Simulation summary

When Te at the Se position (TeSe) in a sheet of Mg2SeI2 (1 of 7 replaced) is calculated with N12-SX, the electron affinity is 3.09 eV.
When a sheet of ordered Sb2Se1.5Te1.5 is calculated with hybrid DFT (HSE06) (remark: doubtful), the electron affinity is 4.55 eV.
We ran N12-SX on the (100) face of CdLiCsTe2 [I-4m2, no. 119] (6.9 Å slab) and found that its electron affinity is 2.51 eV.
When the (11-20) face of ordered Ga0.25Al0.75As0.5Sb0.5 [P3m1, no. 156] (6.3 Å slab) is calculated with DFT (r2SCAN), the electron affinity is 4.46 eV.
We ran optPBE-vdW on the (010) face of Ga2InAs2Sb [Cm, no. 8] (6.3 Å slab) and found that its electron affinity is 4.69 eV.
We ran HISS on the (100) surface of CsLiI2 [P4/nmm] (11.0 Å film) and found that its electron affinity is 1.59 eV.
We ran DFT (PBEsol) on the (11-20) face of TlPbCsCl6 [P312, no. 149] (7.2 Å slab) and found that its electron affinity is 4.60 eV.
When the (010) surface of In2Ga2STe5 [Cm] (6.2 Å film) is calculated with DFT (PBEsol) (remark: doubtful: the cells may differ in a second way, such as a distortion that only some of them made, so their differences needn't come from the stated change), the electron affinity is 4.08 eV.
We ran HSEsol on the (10-10) face of SnSc2MgO6 [P-3m1, no. 164] (8.7 Å slab) and found that its electron affinity is 3.53 eV.
We ran HISS on the (100) face of ordered In0.4Al0.6N [C2, no. 5] (7.3 Å slab) and found that its electron affinity is 2.83 eV.
We ran r²SCAN+D3(BJ) on a sheet of Sb2SeTe2 [P2/m, no. 10] (1 monolayer) and found that its electron affinity is 4.48 eV.
When the (010) face of Cd2MgSTe2 [Imm2, no. 44] (19.9 Å slab) is calculated with DFT (PBEsol), the electron affinity is 4.18 eV.
We ran HLE16 on a sheet of ZnBi2F12 and found that its electron affinity is 10.08 eV.
When the (110) face of Ga2GeSe [I-42d, no. 122] (8.1 Å slab) is calculated with DFT (PBEsol), the electron affinity is 4.02 eV.
We ran hybrid DFT (HSE06) on a neutral missing Te atom (VTe) (site 4 of 4) in a sheet of Ga6Te4SeS (60-atom supercell) (remark: doubtful) and found that its electron affinity is 4.14 eV.
We ran DFT (PBEsol) on the (100) surface of Ag2SbS3 [Imm2] (9.2 Å film) and found that its electron affinity is 4.73 eV.
When a sheet of SnGeSe2 [P21/c] (2 layers) is calculated with hybrid DFT (HSE06), the electron affinity is 3.34 eV.
When the (100) face of AlCsTe2 [I4/mcm, no. 140] (13.5 Å slab) is calculated with hybrid DFT (HSE06), the electron affinity is 2.74 eV.
When the (11-20) face of AlCaAsO [P63mc, no. 186] (9.7 Å slab) is calculated with DFT-LDA, the electron affinity is 2.72 eV.
When the (100) face of ordered In0.8Al0.2As [I-4, no. 82] (19.0 Å slab) is calculated with DFT (PBEsol), the electron affinity is 3.95 eV.
When the (100) face of ScTe4 [P4/mcc, no. 124] (12.6 Å slab) is calculated with DFT (PBEsol), the electron affinity is 4.80 eV.
When the (11-20) surface of In3Al2N4As [R3m] (5.3 Å film) is calculated with hybrid DFT (HSE06), the electron affinity is 4.32 eV.
We ran hybrid DFT (HSE06) on the (10-10) face of PbCa2Br6 [P-31m, no. 162] (12.6 Å slab) and found that its electron affinity is 2.48 eV.
When the (100) surface of CsCu5Se3 [Pmma] (19.8 Å film) is calculated with DFT (r2SCAN), the electron affinity is 4.14 eV.
We ran hybrid DFT (HSE06) on the (10-10) surface of NaN3 [R-3m] (8.4 Å film) and found that its electron affinity is 2.03 eV.
We ran DFT (PBEsol) on the (100) face of ZnCd2Te3 [C2, no. 5] (6.7 Å slab) and found that its electron affinity is 3.70 eV.
When the (100) surface of Cd2HgTe3 [Pmn21] (6.9 Å film) is calculated with r²SCAN+rVV10, the electron affinity is 3.77 eV.
When the (11-20) face of ordered In0.5Al1.5NP [P3m1, no. 156] (3.5 Å slab) is calculated with DFT (r2SCAN), the electron affinity is 3.69 eV.
We ran hybrid DFT (HSE06) on the (10-10) face of MnK2GeF6 [R-3, no. 148] (7.0 Å slab) and found that its electron affinity is 1.06 eV.
We ran hybrid DFT (HSE06) on the (001) face of InNaSi2O6 clinopyroxene (5.1 Å slab) and found that its electron affinity is 4.05 eV.
We ran optB88-vdW on the (11-20) surface of BaSrNCl [R3m] (11.8 Å film) and found that its electron affinity is 1.84 eV.
When the (001) face of InLiSi2O6 clinopyroxene (10.1 Å slab) is calculated with DFT (PBEsol), the electron affinity is 4.39 eV.